When rhombohedral PbSiC$_2$ (No. 160) ((0001)-plane biaxial strain: -3%, cell clamped out of plane) is calculated with PBE0@PBE, the computed band gap is 1.74 eV.